Simulation summary

[harmonic transition-state theory on rev-vdW-DF2] decomposition of surface-bound CH3CH(CH3)OH to surface-bound CH3C(CH3)OH and H on Ru(0001) with 9.8 coadsorbed CO per nm², supercell area of 1.02 nm² (remark: this method missed its lab check on clean surfaces' barriers; the barrier may be too high, as the path starts above the reactants' lowest state; the barrier may be too low, as DFT didn't follow the whole path; any barrier to entering the layer is left out; may be too fast, as any rise to the separated fragments isn't counted): log10 of the probability of reaction per impinging gas molecule at 300 °C, provided the layer does not block it = -4.9